Simulation summary

crystal & space group & case & theory & remark & change in total supercell magnetisation on introducing a vacancy [Bohr magnetons] \\
\hline
BiO$_4$Ta & Pnna, no. 52 & neutral vacancy on the Bi sublattice & r2SCAN meta-GGA & - & 1 \\
Lu2Co(SeO4)2(TeO3)2 & P-1 & neutral O vacancy & r²SCAN+U & - & 0.00 \\
CuLaO$_3$ & R$\bar{3}$c, no. 167 & neutral vacancy on the O sublattice & r²SCAN+U & - & 0.00 \\
Hf$_3$MnN$_5$Sc & R3m, no. 160 & neutral vacancy on the N sublattice & r2SCAN meta-GGA & - & 1.34 \\
patrónite (S$_4$V) & - & neutral vacancy on the vanadium sublattice & r²SCAN+rVV10 & - & 1 \\
CGaTiV & Pnma, no. 62 & neutral vacancy on the C sublattice & r2SCAN meta-GGA & - & 0.88 \\
As$_4$B$_3$Ba$_2$Mg$_2$N$_3$Zn$_2$ & P$\bar{1}$, no. 2 & neutral vacancy on the N sublattice & r2SCAN meta-GGA & unsure & 0.00 \\
ordered Ta$_{0.5}$Nb$_{0.5}$C & R$\bar{3}$m, no. 166 & neutral vacancy on the C sublattice & r2SCAN meta-GGA & - & 0.00 \\